Computed values

A (010)-oriented surface of tin bismuth selenide (Sn5BiSe6) (C2/m, No. 12) (d_slab = 18.6 Å) was studied in DFT (LDA), where its density of states within about 0.2 eV of the Fermi energy equals 0.281 states/eV per atom.
Ru_Cu in chalcopyrite copper gallium disulfide (I-42d, No. 122) (sublattice concentration 1/10) was studied in DFT-PBEsol, where its net spin magnetisation per cell equals 3 μ_B and its highest spin moment of any atom equals 1.500 μ_B.
Neutral V_Ga (site 6 of 7) in Ga7P4As3 (Cm, No. 8) (relative to the pure elements, supercell of 42 atoms) was studied in DFT-PBEsol (remark: doubtful), where its E_form equals 3.96 eV.
Within DFT-r2SCAN, ordered Sc0.5Al0.5N (P2/m, No. 10) is found to have a theoretical widest DOS gap near the Fermi level EF of 1.181 eV and a theoretical E_LUMO − E_HOMO of 1.181 eV.
Within DFT-HSE06, Ta_Nb (site 1 of 3) in Nb3WSi2C6 (P3m1, No. 156) (sublattice concentration 1/9) is found to have a density of states within about 0.4 eV of the Fermi energy of 0.312 states/eV per atom.
Measurements on bulk In2S3 (β, I41/amd) find a band gap of 2.0 eV. Within DFT-HSE06, corundum-type indium sulphide (10-10) (d_slab = 7.6 Å) is found to have a theoretical band gap of 2.52 eV.
iron (Fe) (Fm-3m, No. 225) was studied in PBEsol+DMFT (remark: doubtful: the result may owe much to the strain of another method's geometry), where its maximum dynamically screened moment of a d shell in the paramagnetic state equals 0.595 μ_B, its instantaneous d-shell moment (maximum over sites) equals 1.909 μ_B and its quasiparticle mass enhancement equals 1.869.
intermetallic MnIr2Co (100) (I-4m2, No. 119) (d_slab = 5.5 Å) was studied in DFT-PBEsol (remark: doubtful), where its work function φ equals 5.03 eV.
Nb_Mo (site 1 of 2) in ordered W0.5Mo0.5S2 (Cm, No. 8) (sublattice concentration 1/6) was studied in SCAN+rVV10, where its theoretical E_LUMO − E_HOMO equals 0.000 eV.
Within DFT-PBEsol, ordered Sr0.5Ca0.5Si0.75Ge0.25N (Pm, No. 6) is found to have an average distance between each Ge atom and its closest neighbour of 1.859 Å and an average distance between each Si atom and its closest neighbour of 1.713 Å.
Neutral V_Al (site 3 of 4) in intermetallic Ti2NbAl9 (Immm, No. 71) (36 atoms/cell) was studied in DFT-r2SCAN, where its density of states within about 0.4 eV of the Fermi energy equals 0.426 states/eV per atom.
Within MACE-MPA-0 (machine-learned potential), neutral Al_Pt in intermetallic Ru2Pt2NiAl5 (P4/mmm, No. 123) (relative to the pure elements, supercell of 40 atoms) is found to have an E_form of 1.93 eV.
ordered Mg0.6Cd0.2Hg0.2Se0.2Te0.8 (Cm, No. 8) was studied in DFT-r2SCAN, where its me* equals 0.18 m_e.
Within PET-OMAD-S (machine-learned potential), P_Ge (site 3 of 6) in SnSi3CGe3 (Pm, No. 6) (sublattice concentration 1/12) is found to have a substitution energy of -0.19 eV.
intermetallic YAg8 (110) (I4/mmm, No. 139) (d_slab = 12.4 Å) was studied in rev-vdW-DF2, where its density of states within about 0.2 eV of the Fermi energy equals 0.468 states/eV per atom.
Within DFT-PBEsol, neutral Sc_Zn (12-fold site) in intermetallic ScZn2 (P6_3/mmc, No. 194) (Zn-rich case, periodic cell with 36 atoms) is found to have an E_form of 1.90 eV.